| compound | space group | system | functional | remark | result |
|---|---|---|---|---|---|
| Mo2NbTiN4 | No. 164 | in the unit cell of HfNbMo2N4 | r2SCAN | doubtful: the average over energy may be far from the value at the Fermi level itself, and can even change the other way | density of states within about 0.4 eV of the Fermi level 0.557 states/eV per atom |
| CrCu2Se4 | No. 5 | - | LDA | - | density of states within about 0.4 eV of the Fermi level 0.458 states/eV per atom; largest spin moment on one atom 0.001 μB |
| In5AlNAs5 | Cm | - | TM | - | density of states within about 0.4 eV of the Fermi level 0.125 states/eV per atom |
| W2V2TaSi10 | No. 139 | - | PBEsol | - | density of states within about 0.4 eV of the Fermi level 0.286 states/eV per atom |
| W3TaS7Te | No. 156 | - | optB86b-vdW | - | density of states within about 0.4 eV of the Fermi level 0.224 states/eV per atom |
| PbSi7C3Ge5 | No. 160 | - | PBEsol | - | density of states within about 0.4 eV of the Fermi level 0.140 states/eV per atom |
| Sn3Bi2Sb6 | No. 160 | - | SCAN | - | density of states within about 0.4 eV of the Fermi level 0.411 states/eV per atom |
| RhVTi | No. 13 | - | optPBE-vdW | - | density of states within about 0.4 eV of the Fermi level 1.068 states/eV per atom |
| Hg2Cu9Ge | No. 123 | in the unit cell of Cu9Zn2Ge | r2SCAN | - | density of states within about 0.4 eV of the Fermi level 0.234 states/eV per atom |
| Hf2Ti3Mo2N7 | No. 160 | - | r2SCAN | - | density of states within about 0.4 eV of the Fermi level 0.456 states/eV per atom |
| RuTi6TeSe | No. 174 | - | MS-B86bl | - | density of states within about 0.4 eV of the Fermi level 0.895 states/eV per atom |
| TiTa2Ge3C6 | No. 156 | - | SCAN | - | density of states within about 0.4 eV of the Fermi level 0.283 states/eV per atom |